Simulation summary

Within r2SCAN, the fcc Cu Σ5(310)[001] symmetric tilt grain boundary with substitutional Ti (one Ti atom per 0.20 nm² of GB area, tension normal to the GB at 0 K, lateral lattice parameters fixed, 40-site bicrystal, minimum width 3.6 Å, GB spacing 12 Å) (remark: not checked against measurements) is found to have a change in ideal tensile strength relative to the clean grain boundary of 16.1 %.